First-principles data

Q: What does PBEsol give for HfZr3Pb2As2 (P-3m1) (P-3m1 order with 17% unlike pairs)?
A: The average volume per atom is 22.1 A^3/atom.

Task: estimate the PBEsol result for Hf2Ru2SiGe3 (Amm2) (on the lattice of Hf2Ni2SiGe3).
Answer: electronic density of states near the Fermi level (within about 0.2 eV) 0.479 states/eV per atom